dissociative electron attachment to gas-phase RhBr4 yielding RhBr3⁻ + Br / CCSD(T)//ωB97X-D3(BJ) (remark: not checked against measurements; a large triples correction; a ground state's spin is unsure) / thermochemical threshold energy at 0 K -2.42 eV
one V atom on free-standing monolayer 1H-MoSe2 with one Se vacancy in the upper face, where it lands from below / r²SCAN+rVV10 (remark: this method missed its lab check) / height above the sheet's mid-plane -3.04 Å
fluorine interstitial solute in the (112)[1-10] symmetric tilt grain boundary of the θ-CuAl2 phase, most stable interstitial site, solute coverage of 1 atom per 0.83 nm² / r²SCAN (remark: not checked against measurements) / segregation energy from an interstitial site in bulk CuAl2 (negative if bound) -0.37 eV
gas-phase reaction SiH2Cl2 → SiHCl2 + H / a collision-limit estimate on CCSD(T)//PBE0-D3(BJ) (remark: not checked against measurements) / log10 of an upper bound on the high-pressure rate constant in s⁻¹ (200 °C) -25.4 / log10 of an upper bound on the high-pressure rate constant in s⁻¹ (300 °C) -18.0 / log10 of an upper bound on the high-pressure rate constant in s⁻¹ (400 °C) -12.8